With GGA-PBEsol, we obtain for CdMgO3Zn [Cm, #8] (remark: doubtful) a hole effective mass (harmonic mean over directions) of 0.593 m_0.
With DFT-LDA, we obtain for InO6Pb2V [Amm2, #38] (constrained to the ScPb2VO6 lattice) a hole effective mass (harmonic mean over directions) of 0.524 m_0.
Calculations on a 2D sheet of BiMnSbTe4 with r2SCAN+rVV10 yield a hole effective mass (harmonic mean over directions) of 0.341 m_0 and a max. atomic spin moment ms of 4.354 μ_B.
With r2SCAN+rVV10, we obtain for CrO3 [Ama2, #40] (-3.6% biaxial strain parallel to (001), zero out-of-plane strain) a hole effective mass (harmonic mean over directions) of 2.047 m_0, an elastic strain energy of 9.643 meV atom⁻¹ and an avg. in-plane stress (+ = tension) of -3.450 GPa.
With revPBE+D3(BJ), we obtain for ordered In0.75Ga0.25S [P3m1, #156] a hole effective mass (harmonic mean over directions) of 0.315 m_0.
With GLLB-SC, we obtain for a 2D sheet of ordered W0.5Mo0.5Te2 (+6% uniaxial strain along the shortest lattice vector) a hole effective mass (harmonic mean over directions) of 0.466 m_0.
Calculations on GeTiO4 [Cmmm] with PW91 yield a hole effective mass (harmonic mean over directions) of 1.714 m_0.
With GGA-PBEsol, we obtain for ordered Ga0.5Al1.5O3 [R3, #146] a hole effective mass (harmonic mean over directions) of 1.748 m_0.
With GGA-PBE, we obtain for Be3MgS2Te2 [R3m, #160] a hole effective mass (harmonic mean over directions) of 0.385 m_0, a polycrystalline shear modulus in the Voigt-Reuss-Hill approximation of 33.65 GPa, an aggregate Young's modulus Y (VRH) of 85.31 GPa, a C11 of 109.3 GPa and a C12 of 39.69 GPa.
Calculations on Ba2HfPbO6 [P4/mmm] (+1.2% uniaxial strain along [001]) with r2SCAN+SOC (remark: doubtful) yield a hole effective mass (harmonic mean over directions) of 0.558 m_0.
Calculations on a 2D sheet of SSeZr with GLLB-SC yield a hole effective mass (harmonic mean over directions) of 0.268 m_0.
Calculations on GaO3Sc [C2/m, #12] (constrained to the LuGaO3 lattice) with GGA-PBE (remark: doubtful) yield a hole effective mass (harmonic mean over directions) of 1.540 m_0.
Calculations on Ba3O9Ti2Zr [Pmm2, #25] (sheared by +2.25% between the [100] and [010] axes) with r²SCAN (remark: doubtful: the cell may not be fully relaxed) yield a hole effective mass (harmonic mean over directions) of 1.347 m_0, an elastic strain energy of 2.388 meV atom⁻¹ and a shear stress component of 2.503 GPa.
With r²SCAN, we obtain for hexagonal BN (+1.2% equibiaxial strain in (0001)) (remark: doubtful) a hole effective mass (harmonic mean over directions) of 0.996 m_0.
With WC, we obtain for cubic double perovskite Ba2O6WZn (uniaxial [110] strain of -2.4%) (remark: doubtful) a hole effective mass (harmonic mean over directions) of 0.801 m_0.
With GGA-PBEsol, we obtain for ordered Sc0.5In0.5N [C2/m, #12] (+0.8% equibiaxial strain in (001)) (remark: doubtful) a hole effective mass (harmonic mean over directions) of 0.560 m_0.